At the r²SCAN level, Ga incorporated on the Sn sublattice in SnIrCa [P31m] (1 in 9) shows a lattice constant a of 7.142 Å, a lattice constant c of 4.301 Å, a mean distance from the doped site to its 12 nearest neighbours of 3.055 Å and a change in volume per atom of -1.221 %. At the r²SCAN level, Ni3GeSi [P-6m2] shows a lattice constant a of 3.792 Å, a lattice constant c of 4.898 Å, a density of 7.537 g/cm³, a mean distance to the nearest neighbour of 2.338 Å and a shortest distance between two atoms of 2.189 Å. At the r²SCAN level, Si incorporated on the Ge sublattice in hexagonal CoMnGe [P63/mmc] (1 in 12) shows a lattice constant a of 4.057 Å, a lattice constant c of 5.325 Å, a mean distance from the doped site to its 11 nearest neighbours of 2.552 Å and a change in volume per atom of -0.550 %. At the GGA-PBEsol level, a (11-20)-oriented film of Zn2HgS3 (about 8 Å thick (on the ordered crystal's own axes)) shows a lattice constant a of 6.736 Å, a lattice constant b of 9.667 Å, a mean distance to the nearest neighbour of 2.306 Å and a height between the outermost atoms of 6.698 Å. At the r2SCAN+D3(BJ) level, ScCl2Br [C2/m] shows a lattice constant a of 6.371 Å, a lattice constant b of 11.40 Å, a lattice constant c of 6.319 Å, a density of 2.980 g/cm³, a mean distance to the nearest neighbour of 2.529 Å and a β of the conventional cell of 108.0 °. According to r²SCAN, Ge incorporated on the Ga sublattice (site 6 of 7) in Ga7InP5As3 [Cm] (7.14% Ge) has a lattice constant a of 25.88 Å, a lattice constant b of 3.989 Å, a lattice constant c of 6.845 Å and a change in volume per atom of 0.805 %. According to r²SCAN, ordered Mg0.2Hg0.8Se [I-4m2] has a lattice constant a of 4.361 Å, a lattice constant c of 30.45 Å, a density of 7.005 g/cm³, a mean distance to the nearest neighbour of 2.649 Å and a shortest distance between two atoms of 2.579 Å. According to r²SCAN, Y2CS [R-3m] has a lattice constant a of 3.720 Å and a lattice constant c of 19.07 Å.